MgB2O4 in C2/c
functional: HSE
calculated smallest direct band-gap energy Eg,dir: 9.00 eV

K2B12H3Br9 in R3
functional: HSE
calculated smallest direct band-gap energy Eg,dir: 4.93 eV

Cs2BiH in Pnma
functional: r²SCAN
calculated smallest direct band-gap energy Eg,dir: 1.09 eV

Al3BC in P63/mmc
functional: HSE
calculated smallest direct band-gap energy Eg,dir: 2.35 eV

ErSc3O6 in Ibca
functional: HSE
remark: 4f levels left out
calculated smallest direct band-gap energy Eg,dir: 5.80 eV

AgZn2GaTe4 in I-42m
functional: r2SCAN+rVV10
calculated smallest direct band-gap energy Eg,dir: 1.26 eV

Sr2Cd2As3 in C2/m
functional: HSE
calculated smallest direct band-gap energy Eg,dir: 0.84 eV

SrCaSn in Pnma
functional: HSE
calculated smallest direct band-gap energy Eg,dir: 0.66 eV
density ρ: 3.88 g/cc
decomposition energy ΔEd (compound minus competing phases): -34 meV per atom

Li3YBr4Cl2 in C2
functional: HSE
calculated smallest direct band-gap energy Eg,dir: 5.35 eV

Cs2ZrSeCl4 in P4/mmm
functional: HSE
calculated smallest direct band-gap energy Eg,dir: 2.97 eV

LaZnSbO in P4/nmm
functional: r2SCAN+rVV10
calculated smallest direct band-gap energy Eg,dir: 0.18 eV

BaLa2Sn3O10 in P4/mmm
functional: HSE
calculated smallest direct band-gap energy Eg,dir: 4.20 eV
density ρ: 6.53 g/cc
decomposition energy ΔEd (compound minus competing phases): 175 meV per atom